Computed values

* ZnGa₄Al₂ (space group P2₁/m, #11): r2SCAN absorptive part of the interband relative permittivity at 0.5 eV 248, absorptive part of the interband relative permittivity at 0.75 eV 165, absorptive part of the interband relative permittivity at 1 eV 109, absorptive part of the interband relative permittivity at 1.25 eV 77, absorptive part of the interband relative permittivity at 1.5 eV 59, absorptive part of the interband relative permittivity at 2 eV 29